Simulation summary

r2SCAN+rVV10 run on hydroxylated (0001) surface of α-Al₂O₃ at a bridging OH coverage of 15.3 nm⁻², band of the bend of OH bonded to two Al (mixed with the rock of CH3 bonded to Si; the lower in wavenumber of 2 such; 3 modes per cell) at the reacting site before the step O-SiMe3* + ZnEt2 → O-ZnEt* + SiMe3Et (earlier: SiMe3(NMe2) binds at O-H and loses NMe2 as HNMe2), supercell cross-section 1.4 nm² (remark: not checked against measurements) finished: per-cell infrared absorption intensity for light polarized normal to the surface = 21 km/mol
r2SCAN+rVV10 run on bare Mo(110), band of the symmetric Mo-C stretch of C bonded to three Mo and O (one mode per cell) at the reacting site after the step CoCp(CO)2 → Co(C5H5)(CO)* + CO*, 1.1 nm² cell (remark: not checked against measurements; the product may have lower forms) finished: per-cell infrared absorption intensity for light polarized normal to the surface = 0.0 km/mol